| Compound | Case | Method | QTAIM charge of the Gd atom with the defect in the +2 charge state [e] |
|---|---|---|---|
| trigonal lithium niobate | Gd substitutional on Li | r2SCAN | 2.18 |